First-principles data

monoclinic SnMg₃SrN₄ [Cm, no. 8], biaxially strained by +2.25% in the (001) plane by r²SCAN → energy relative to the unstrained cell 6.886 meV/atom, mean in-plane stress, positive in tension 3.291 GPa
cubic Al₂RuTi [F4̄3m, no. 216] by vdW-DF3-opt1 → volume 14.2 Å³/atom
trigonal TlCaO₆I [P312, no. 149], with the lattice vectors of BaTlO₆I by r²SCAN (remark: doubtful: two programs disagree under PBEsol) → lowest optical phonon at the zone centre (negative if imaginary) -40.45 cm⁻¹
orthorhombic Pt₅Rh [Cmmm, no. 65], +3% biaxial (010) strain at constant perpendicular cell length by TPSS → density of states within about 0.2 eV of the Fermi level 2.022 states/eV per atom
CrMo [Fd-3m], on the lattice of VMo by OFR2 → largest spin moment on one atom 0.002 μB
monoclinic Ti₂ZrC [C2/m, no. 12] by LDA → density of states within about 0.4 eV of the Fermi level 0.971 states/eV per atom
Al3PAsSb [C222], -3% uniaxial strain along [010] by HSE06 → computed band gap 1.59 eV
cubic AlPd [P2₁3, no. 198], biaxially strained by +2% in the (001) plane by PBEsol (remark: without LO-TO splitting) → top optical phonon 338 cm-1